{"compound": "reaction Ni(CH2CHCH2)(Cp)* → Ni(cyclo[CCHCHCHCH])(CH2CHCH2)* + H* on Al/Ni-terminated NiAl(110) precovered with 2.1 CH2CHCH2 per nm²", "system": "0.94 nm² cell", "method": "harmonic transition-state theory on RPBE//rev-vdW-DF2", "remark": "may be too fast, as any rise to the separated fragments isn't counted; the reactant is unbound in this method, so this means little", "lg(k_fwd/s⁻¹) at 200 °C": -1.2, "lg(k_fwd/s⁻¹) at 300 °C": 1.2, "lg(k_fwd/s⁻¹) at 400 °C": 3.0}
{"compound": "AlH(CH3)2* + ScBr3* -> AlH(CH3)2Br* + ScBr2* on Al/Sc-terminated Al3Sc (111)", "method": "harmonic transition-state theory on optB88-vdW//rev-vdW-DF2", "remark": "the same calculation in rev-vdW-DF2 missed its lab check on barriers; the saddle is only one stage's, and another may be higher; DFT didn't follow the whole path", "log10 of the site-normalized forward rate constant in s⁻¹ at unit coverages, 200 °C": 4.4, "log10 of the site-normalized forward rate constant in s⁻¹ at unit coverages, 300 °C": 5.7, "log10 of the site-normalized forward rate constant in s⁻¹ at unit coverages, 400 °C": 6.7, "log10 of the reverse rate constant in s⁻¹ at 300 °C, per site at unit coverages": 12.7}